Computed values

With r2SCAN + T-matrix, we obtain for the Na interstitial (Na(i)) in diamond cubic Si (Fd-3m) (net charge +1 e) (remark: not checked against measurements) a ν_res, lowest resonant scattering frequency of phonons, sharp or broad, from phase shifts of 7.2 THz.

Calculations on a Zn atom (neighbours O at 1.89, 1.95 and 1.99 Å; H at 1.76 Å; nearest metal Zn at 2.77 Å; 1.76 Å from the defect) at an O vacancy with one H 3.6 Å away (charge -1; as H on metal; the missing O was bonded to 2 In and 1 Zn; the metals nearest to the vacant site are In at 1.6 Å, In at 2.1 Å, In at 2.2 Å, Zn at 2.6 Å and Zn at 3.1 Å) in a-InGaZnO (In:Ga:Zn = 3:1:1) with HSE06 on r2SCAN geometries (remark: such values missed their lab check; a learned potential made the glass; it may ionize in a larger cell; metals trap two of the electrons, and in HSE06 such forms are almost never as stable as charge +1) yield a zinc-67 quadrupolar coupling C_Q of -25.3 MHz and an electric field gradient asymmetry parameter of 0.79.

With HSE06 on r2SCAN geometries, we obtain for an O atom (bonded to 1 Ga and 3 Zn; 3.29 Å from the defect) at interstitial H (charge -1; as a hydroxyl; nearest metals Zn at 2.5 Å, Ga at 2.5 Å, Zn at 2.5 Å, Ga at 2.7 Å and Zn at 3.0 Å) in a-InGaZnO (In:Ga:Zn = 1:3:6) (remark: such values missed their lab check; a learned potential made the glass; metals trap two of the electrons, and in HSE06 such forms are almost never as stable as charge +1; includes a lasting rearrangement of the glass) a nuclear quadrupole coupling constant C_Q of ¹⁷O of 2.37 MHz.

Calculations on an O vacancy near the interface of a SiO2 layer on the polar faces of GaN (3.0 Å into the amorphous SiO2 from interface 1, the Ga face, (0001), of GaN against SiO2, total charge 0, reaction: Si-Si + H2O → Si-OH + H-Si) with r2SCAN+rVV10 (remark: one path at one site in one model; may include a change elsewhere in the stack; not checked against measurements) yield a ΔEIS vs. neutral site + H2O(g) of -0.99 eV, a saddle-point energy relative to the neutral site and H2O at infinite separation of 0.02 eV and a final-state energy relative to the isolated neutral site and gas-phase H2O of -1.79 eV.

Calculations on Be at the Sn position (Be(Sn)) in rutile SnO2 (charge state -2, off-center Be, free-carrier scattering neglected, defect concentration 1×10²⁰ cm⁻³, directionally averaged) with HSE06 (partly with r2SCAN force constants) + T-matrix and Boltzmann transport (remark: the same calculation in r2SCAN missed its lab check on dopants that give free carriers; the defect's scattering is probably a little low) yield a κ_lat(200 K) of 39.6 W m⁻¹ K⁻¹, a κ_lat(400 K) of 22.4 W m⁻¹ K⁻¹ and a κ_lat(600 K) of 15.9 W m⁻¹ K⁻¹.

Calculations on Ga at the Si position adjacent to As at the Si position (Ga(Si)–As(Si)) in alpha-quartz SiO2 (charge state -1, total spin 1/2, approximate point group C1) with hybrid DFT (HSE06) (remark: this charge is never the stable one) yield a total net spin on arsenic atoms of 0.38 electrons, a total net spin on gallium atoms of 0.01 electrons, a total net spin on oxygen atoms of 0.61 electrons and a total net spin on silicon atoms of 0.01 electrons.

Calculations on Ta at the Ga position (Ta(Ga)) in zinc-blende GaP (charge 0, spin 1, about Td symmetry, nucleus: P with 3 Ga at 2.37 Å and 1 Ta at 2.42 Å, 2.42 Å from the atom with the most spin, mean of 4 alike) with DD-PBE0 on HSE06 geometries (remark: the isotropic part lacks core polarization) yield an isotropic hfcc a(³¹P) of -45.9 MHz and an anisotropic part of the ³¹P hyperfine tensor, (A∥ − a_iso)/2 of -1.53 MHz.

With DFT (r2SCAN), we obtain for Ni-site B in amorphous Ni50Ta50 (avg. over sites) (remark: not checked against measurements; a learned potential made the glass; only 2 sites gave a value) a formation energy of the substitutional atom, bulk B and Ni references of 0.13 eV.

Calculations on a vacant O site adjacent to Sr at the Hf position (Va(O)–Sr(Hf)) in monoclinic HfO2 (P21/c) (charge +1, spin 1/2, on the O site with 3 Hf at a mean 2.08 Å, about C1 symmetry, nucleus: Hf with 7 O at 2.04 to 2.26 Å, 2.21 Å from the atom with the most spin) with DD-PBE0 on HSE06 geometries (remark: this charge is never the stable one) yield a Voronoi spin population of the atom of -0.008 electrons.

With LAK ΔSCF on r2SCAN geometries, we obtain for an O atom (of a hydroxyl; neighbours Ga at 1.95 Å (which has 5 O), Zn at 2.07 Å (5 O); H at 0.976 Å; 0.98 Å from the defect) at an O vacancy holding two H (charge +2; as one H on metal and a hydroxyl; the missing O was bonded to 2 Ga and 1 Zn; nearest metals Ga at 1.5 Å, Zn at 2.4 Å, Ga at 2.5 Å, Zn at 3.1 Å and Zn at 3.3 Å) in amorphous Ga-Zn oxide (Ga:Zn = 1:1) (remark: a learned potential made the glass; without the cell's charged background, about 0.2 eV higher per unit of positive charge) a core-electron binding energy shift ΔCEBE of O 1s from the O mean in the defect-free film of 1.38 eV.

With r2SCAN with HSE06 band edges, we obtain for the Ta interstitial (Ta(i)) in rhombohedral perovskite LaAlO3 (remark: a lower state may be missing; spin-orbit coupling matters here, and is left out; less sure for a partly filled d or f shell; r2SCAN misplaces the host's 4f levels; a charge may not be stable; the host's gap may be too narrow) a charge-state transition level (+/0) referenced to the VBM of 4.66 eV, a charge-state transition level (+/0) under the CBM of 0.66 eV, a charge-state transition level (0/−) referenced to the VBM of 4.88 eV and a charge-state transition level (0/−) under the CBM of 0.44 eV.

Calculations on a rhenium-for-tin substitution in ordered inverse spinel zinc orthostannate (P4122) with DD-RSH-CAM yield a ZPL position for hole capture by a center of charge +1 of 2.47 eV, a relaxation energy for hole capture in charge state +1 of 1.24 eV, an average vibrational quantum for hole capture by a center of charge +1 of 72 meV, a lower bound on the Huang–Rhys factor S for hole capture in charge state +1 of 17.3, a classical barrier height Eb for nonradiative h⁺ capture at q = +1 of 0.31 eV and an emission peak energy for radiative hole capture in charge state +1 of 1.23 eV.

With r2SCAN+rVV10, we obtain for polar orthorhombic (Pca21) Hf0.5Zr0.5O2 with Mg on 6.25% of the cation sites and compensating vacancies on 3.12% of the O sites ((001) film at +2% biaxial strain, one quasi-random Hf15Zr15Mg2O62 cell, uniform polarization reversal with the polar and spacer layers swapping roles) a transition-state volume per cation of 34.50 Å^3 and a calculated VBM–CBM gap (at the transition state) of 4.09 eV.

With DFT (r2SCAN), we obtain for 3C-SiC (F-43m) with Zn on 3.12% of the C sites (1.5×10²¹ cm⁻³) (periodic array of neutral dopants, at the undoped r2SCAN lattice, site symmetry -43m) (remark: not checked against measurements) a mean Zn nearest-neighbour bond length of 2.157 angstrom, a magnitude of the Zn off-centring from the lattice site of 0.00 angstrom, a net magnetisation per impurity atom of 2.05 Bohr magnetons and an average distance from the original host atom to its nearest neighbors before substitution of 1.887 angstrom.

Calculations on the exchange reaction WH2(CH3)4(g) + SiH4(g) → WH3(CH3)3(g) + SiH3CH3(g) with transition-state theory with Eckart tunneling on ωB97M-V//ωB97X-D3(BJ) (remark: not checked against measurements; part of the path wasn't followed, so the barrier may be higher) yield a log10 of the bimolecular rate constant in cm³/(molecule·s) at 100 °C (high-pressure limit) of -21.1, a log10 of the bimolecular rate constant in cm³/(molecule·s) at 200 °C (high-pressure limit) of -19.8, a log10 of the bimolecular rate constant in cm³/(molecule·s) at 300 °C (high-pressure limit) of -18.9 and a log10 of the bimolecular rate constant in cm³/(molecule·s) at 400 °C (high-pressure limit) of -18.2.

Calculations on the reaction Ti-O + CH3OH → Ti-OCH3 + H-O of one molecule with one Ti-O bond in amorphous-phase TiO2 (one bond selected for low ETS, r = 1.84 Å, CN(attacked Ti) = 6 O, CN(leaving O) = 2 Ti, θ(Ti–O–Ti) = 101°) with r2SCAN on r2SCAN+rVV10 geometries (remark: barely checked against measurements; a learned potential made the glass; other bonds change too; probably about 0.2 eV too low, to judge by coupled cluster on molecules; the search is unsure in glasses with a metal) yield a reaction barrier measured from the molecule's most stable state beside the bond of 0.29 eV.